- Ti4InPbN2 (space group P-6m2), -2.4% biaxial strain in the (0001) plane: r2SCAN-L electronic DOS in a window of about ±0.2 eV centered on the Fermi energy 0.679 states/eV per atom, energy relative to the unstrained structure 9.355 meV atom⁻¹, average of the two in-plane principal stresses (tension taken as positive) -2.559 GPa
- Ni2CaAs2 (space group P4/nmm, #129), -4.5% isotropic strain within the (001) plane: r²SCAN (remark: doubtful: the k-mesh, or the interpolation on it, may be too coarse) electronic DOS in a window of about ±0.2 eV centered on the Fermi energy 0.544 states/eV per atom